First-principles data

Formula, Space group, Case, Functional, Remark, Computed bandgap [eV], expt.
Na2CdGeSe3Te, Cm, on the lattice of Ag2CdGeSe3Te, evGW0@PBEsol, -, 2.06, -
orthorhombic Ge2TiSiO8, Pmmm, -, HSE06, -, 2.99, -
trigonal Ac2SeTeH2, P-3m1, on the lattice of Ac2SeTeF2, M06-SX, -, 3.02, -
GdPd2Si2, I4/mmm, -1.5% uniaxial strain along [001], optPBE-vdW, -, 0.00, -
orthorhombic Ru2SrBaO6, Imm2, +0.75% uniaxial strain along [001], MS-PBEl, -, 0.00, -
orthorhombic Bi2NiCu3Au2, Amm2, -, PBEsol, -, 0.00, -
tetragonal CdMgSe2, P-4m2, -, DD-RSH-CAM, -, 3.05, -
monoclinic MnMg2Cl6, C2/m, spins alternating (110) planes, rev-vdW-DF2, -, 2.12, -
tetragonal Pt4YCa3, I4/mmm, -1.5% uniaxial strain along [001], PBEsol, -, 0.00, -
cubic Ir3Cr, Pm-3m, +0.75% uniaxial strain along [111], r²SCAN+SOC, -, 0.00, -
hexagonal PtPd5, P-62m, -, PBEsol, -, 0.00, -
monoclinic Si2C3, C2/m, "+2% uniaxial strain along [100], other dimensions held", GFN1-xTB (tight binding), -, 1.27, -
chalcopyrite AGS, -, -, RS-DDH, -, 2.18, band gap = 2.55 eV (chalcopyrite)
pyrite-type MgSe2, Pa-3, -, HSE06@PBE, -, 2.58, -
trigonal Sn2CaTe3, P-3m1, -1% biaxial strain in the (0001) plane, HSE06, -, 0.95, -
tetragonal Sc2Sr3O6, I4/mmm, +6.75% shear strain between [100] and [001], HSE06, -, 4.07, -
monoclinic Pt2SnHfS8, P2/m, -, rVV10, -, 0.00, -
tetragonal NiPtFeMn, P4mm, -, LDA, not the ground state, 0.00, -
tetragonal InSc4N5, I4/m, -, HSE06, -, 1.98, -
tetragonal NiPt2Fe, P4/mmm, -0.75% biaxial strain in the (001) plane, LDA (VWN), -, 0.00, -
rhombohedral Al3HfC3Si, R3m, -, PBEsol, -, 0.00, -
monoclinic In4NP2As, C2, -, HISS, -, 0.73, -
hexagonal GaNiHf, P-62m, "+3% uniaxial strain along [0001], other dimensions held", WC, -, 0.00, -
hexagonal barium ruthenate, P63mc, +1.5% biaxial strain in the (10-10) plane, PBEsol+DMFT, -, 0.00, -
CaCuTe2, P4/mmm, -, HSE06, -, 0.00, -
monoclinic Zn2Ag2F7, C2/m, -, HSE06, -, 0.00, -
monoclinic chromium(II) diphosphate, P21/c, on the lattice of Co2P2O7, HSE06, -, 3.32, -
tetragonal La2MnC2, I4/mmm, -, PBEsol, -, 0.00, -
rhombohedral Pb4Fe3Mn, R3, -, r²SCAN, -, 0.00, -
trigonal GaAgP2Se6, P-31c, +0.5% biaxial strain in the (0001) plane, HSE06+D3, -, 1.45, "unstrained GaAgP2Se6 (α, orthorhombic, Pbca): band gap = 2.6 eV"
Pd4CuNiIn6, I4/mmm, -, MS-PBEl, -, 0.00, -
monoclinic Ti10B5CSi4, Pm, -0.5% uniaxial strain along [100], HSE06, -, 0.00, -